{"compound": "Hf2ZrTi3Nb3Ga3", "space_group": "Cmm2", "method": "PBEsol", "DOS within ~0.4 eV of E_F [states/eV per atom]": 1.032, "G_Hill [GPa]": 44.81, "Young's modulus (Voigt–Reuss–Hill average) [GPa]": 120.6, "highest zone-center phonon frequency of the computed cell [cm^-1]": 243.9, "energy relative to the composition-weighted average of HfTiNbGa and ZrTiNbGa in their P4mm forms [meV atom⁻¹]": 0.223, "Voigt-Reuss-Hill Poisson ratio ν_VRH": 0.346}
{"compound": "spinel MgTi2O4", "system": "uniaxial strain ε = -1% along [001]", "method": "r2SCAN+rVV10", "DOS within ~0.4 eV of E_F [states/eV per atom]": 0.586}
{"compound": "TaVNb2W2C6", "space_group": "Amm2", "method": "PBEsol", "DOS within ~0.4 eV of E_F [states/eV per atom]": 0.463, "G_Hill [GPa]": 215.9, "Young's modulus (Voigt–Reuss–Hill average) [GPa]": 536.4, "highest zone-center phonon frequency of the computed cell [cm^-1]": 684.1, "Voigt-Reuss-Hill Poisson ratio ν_VRH": 0.242, "polycrystalline longitudinal sound velocity [km s⁻¹]": 7.458}
{"compound": "monoclinic WInO4", "space_group": "P2_1/c", "system": "uniaxial strain ε = -2.4% along [100]", "method": "r2SCAN-L", "DOS within ~0.4 eV of E_F [states/eV per atom]": 0.412}
{"compound": "orthorhombic Pd2Ag2Ga", "space_group": "Fmmm", "method": "LDA", "DOS within ~0.4 eV of E_F [states/eV per atom]": 0.275}
{"compound": "orthorhombic Ge2Sn3Si2C", "space_group": "Amm2", "method": "LDA", "DOS within ~0.4 eV of E_F [states/eV per atom]": 0.253, "highest zone-center phonon frequency of the computed cell [cm^-1]": 507.6}
{"compound": "TaNb2Mo2Rh", "space_group": "I4mm", "system": "at 16 GPa", "method": "PBEsol", "DOS within ~0.4 eV of E_F [states/eV per atom]": 0.657}
{"compound": "hexagonal WRh3", "space_group": "P6_3/mmc", "method": "rSCAN", "DOS within ~0.4 eV of E_F [states/eV per atom]": 0.695}
{"compound": "monoclinic SnSi3CGe3", "space_group": "Pm", "method": "mBEEF", "DOS within ~0.4 eV of E_F [states/eV per atom]": 0.108}
{"compound": "orthorhombic LaAuZn2Ge", "space_group": "Fmm2", "method": "GAM", "DOS within ~0.4 eV of E_F [states/eV per atom]": 0.449}
{"compound": "tetragonal Y4RuNi", "space_group": "I422", "method": "r²SCAN", "DOS within ~0.4 eV of E_F [states/eV per atom]": 1.052, "highest zone-center phonon frequency of the computed cell [cm^-1]": 180.5}
{"compound": "orthorhombic Y4AsBi3", "space_group": "Cmmm", "method": "LAK", "DOS within ~0.4 eV of E_F [states/eV per atom]": 0.144}